First-principles data

| compound | symmetry | theory | result |
|---|---|---|---|
| CrTiOCl<sub>7</sub> | Fmm2 | PBE | V/N 41.9 Å3/atom |
| α-FeSO<sub>4</sub> | Cmcm | r²SCAN | magnetization M 0.00 μB per atom |
| La3Pd3ZnP2 | P63/mmc | r²SCAN | theoretical density 7.29 g cm⁻³; cohesive energy E<sub>c</sub> 4.76 eV per atom; total density of states (TDOS) at E<sub>F</sub> 0.66 per eV per atom |
| LaIr<sub>3</sub>Pt<sub>2</sub> | P6/mmm | r²SCAN | magnetization M 0.00 μB per atom |